## Ba<sub>5</sub>MgTe<sub>5</sub>S [Cm, No. 8]
r²SCAN results
average distance from the Ba site to its 6 nearest neighbors: 3.461 angstrom

## Ba<sub>2</sub>Pd<sub>2</sub>TeSeO<sub>12</sub> [C2, No. 5]
HSE results
average distance from the Ba site to its 6 nearest neighbors: 2.670 angstrom

## barium orthovanadate (Ba<sub>3</sub>V<sub>2</sub>O<sub>8</sub>) [C2/m, No. 12]
HSE results
average distance from the Ba site to its 6 nearest neighbors: 2.808 angstrom

## BaV<sub>3</sub>O<sub>8</sub> [C2/m, No. 12]
r²SCAN results
average distance from the Ba site to its 6 nearest neighbors: 2.778 angstrom

## Ba<sub>3</sub>SnTe<sub>3</sub>S [Cm, No. 8]
r²SCAN results
average distance from the Ba site to its 6 nearest neighbors: 3.433 angstrom